rhombohedral Fe4 Mn3 (No. 146), substitutional Pt on the Fe site (site 2 of 2), on 1 of 20 sublattice sites by HSE06 hybrid DFT (remark: doubtful: this method may have relaxed the cell to another structure than the given one) → ΔE_sub -1.55 eV
orthorhombic Cd1 Ge2 Li4 S8 Zn1 (No. 38) by BLYP+D3 → average electron effective mass 0.30 m_0
rhombohedral Ca2 Ga1 Mg3 (No. 166) by PET-OMat-S (machine-learned potential) → bulk modulus K 31 GPa
cubic H1 N1 Zr1 (No. 216), (110)-oriented surface, film thickness 8.8 Å by HSE06 hybrid DFT → calculated direct band gap 2.323 eV
monoclinic In2 Sc3 Te6 (No. 12), (010)-oriented surface, film thickness 12.3 Å by DFT (PBEsol) → workfunction 4.91 eV
FePd6In (P4/mmm), Cd substituting for In, 1 in 4 by r2SCAN meta-GGA → ΔE_sub 0.70 eV
monoclinic Al2 N8 Si3 Zn3 (No. 6), substitutional C on the N site (site 7 of 8), 6.25% C substitution by HSE06 hybrid DFT → near-Fermi-level density of states (DOS, window half-width ≈ 0.4 eV) 0.065 states/eV per atom
MgPd3Au3 (P63/m), (10-10) surface, 12.8 Å film by r2SCAN meta-GGA → workfunction 4.74 eV